First-principles data

Within GGA-PBEsol, the band of the C-C stretch of CH3 bonded to C (one mode per cell) at the reacting site before the step Et* → CH2=CH2* + H* (earlier: Et is adsorbed alone) on Ru(0001) with no preadsorbed species (supercell cross-section 1.0 nm²) is found to have a mean bond distance of the stretching bonds of 1.534 Å.
The band of the Si-N stretch of NH2 bonded to Si (4 modes per cell) at the reacting site before the step N-H* + HfCl4 → N-HfCl3* + HCl on Si(100)-(2×1), with one NH2 and one H on each dimer, and every NH2 on the same side of the row (1.2 nm² cell) was studied in rev-vdW-DF2, where its mean bond distance of the stretching bonds equals 1.758 Å.
Within GGA-PBEsol, the band of the antisymmetric C-H stretch of CH2 bonded to two C (mixed with the antisymmetric C-H stretch of CH2 bonded to C and Si; antisymmetric C-H stretch of CH3 bonded to C; one mode per cell) at the reacting site after the step O-H* + O-Si(nPr)Cl2* → (O)2Si(nPr)Cl* + HCl (earlier: Si(nPr)Cl3 binds at O-H and loses Cl as HCl) on a-SiO2 with 4.1 surface OH sites per nm² (supercell cross-section 1.5 nm²) (remark: one small patch, and a learned potential made the glass; the product may have lower forms) is found to have a mean bond distance of the stretching bonds of 1.106 Å.
Within GGA-PBEsol, the band of the O-H stretch of hydrogen-bonded OH bonded to Ga (one mode per cell) at the reacting site before the step O-ZrCl3* + H2O → O-ZrCl2(OH)* + HCl (earlier: ZrCl4 binds at O-H and loses Cl as HCl) on amorphous InGaZnO4 with 6.9 OH per nm² (1.2 nm² cell) (remark: one small patch, and a learned potential made the glass; other bonds also changed, which the equation doesn't show) is found to have a mean bond distance of the stretching bonds of 0.988 Å.
Within rev-vdW-DF2, the band of the symmetric N-H stretch of weakly hydrogen-bonded NH2 bonded to Hf and Si (2 modes per cell) at the reacting site after the step N-HfCl3* + N2H4 → N-HfCl2(NHNH2)* + HCl (earlier: HfCl4 binds at N-H and loses Cl as HCl) on (0001)-oriented β-Si3N4 with 6.0 NH2 and 6.0 NH surface species per nm² (supercell cross-section 1.5 nm²) (remark: the product may have lower forms) is found to have a mean bond distance of the stretching bonds of 1.028 Å.
Within GGA-PBEsol, the band of the symmetric W-C stretch of C bonded to O, Ru and three W (mixed with the Ru-C stretch of C bonded to O, Ru and three W; one mode per cell) at the reacting site after the step Ru(dmbd)(CO)3 → Ru(dmbd)(CO)2* + CO* (dmbd = 2,3-dimethylbutadiene) on W(110) with no preadsorbed species (supercell cross-section 1.1 nm²) (remark: the product may have lower forms) is found to have a mean bond distance of the stretching bonds of 2.165 Å.
Within GGA-PBEsol, the band of the C-O stretch of O bonded to C and two Mo (the 3rd highest in wavenumber of 3 such; one mode per cell) at the reacting site after the step Ru(dmbd)(CO)3 → Ru(dmbd)(CO)2* + CO* (dmbd = 2,3-dimethylbutadiene) on Mo(110) with no preadsorbed species (supercell cross-section 1.1 nm²) (remark: the product may have lower forms) is found to have a mean bond distance of the stretching bonds of 1.348 Å.
Within r2SCAN+rVV10, the band of the antisymmetric C-H stretch of CH3 bonded to C (mixed with the symmetric C-H stretch of CH2 bonded to C and Ir; 2 modes per cell) at the reacting site before the step Et* + H* → C2H6 (earlier: C2H6 dissociates at a bond to H) on bare Ir(111) (1.0 nm² cell) is found to have a mean bond distance of the stretching bonds of 1.099 Å, an interatomic force constant along the bond axis, from the Cartesian Hessian of 28.1 eV/Å² and a contribution of the assigned motion to the band of 78 %.
The band of the antisymmetric Ge-H stretch of GeH3 bonded to Ge (2 modes per cell) at the reacting site after the step GeH4(g) → GeH3* + H* (at the two atoms of one dimer (bare Ge and bare Ge)) on pristine Ge(001)(2×1) (supercell cross-section 2.6 nm²) was studied in r2SCAN+rVV10 (remark: the product may have lower forms), where its mean bond distance of the stretching bonds equals 1.530 Å and its interatomic force constant along the bond axis, from the Cartesian Hessian equals 15.7 eV/Å².
Within r2SCAN+rVV10, the band of the C-C stretch of CH bonded to two C (mixed with the bend of CH bonded to two C and Co; the 4th highest in wavenumber of 4 such; one mode per cell) at the reacting site after the step aniline → NHPh* + H* (aniline dissociates at a bond to H) on bare Co(0001) (0.8 nm² cell) (remark: the product may have lower forms) is found to have a mean bond distance of the stretching bonds of 1.433 Å, an interatomic force constant along the bond axis, from the Cartesian Hessian of 26.0 eV/Å² and a contribution of the assigned motion to the band of 44 %.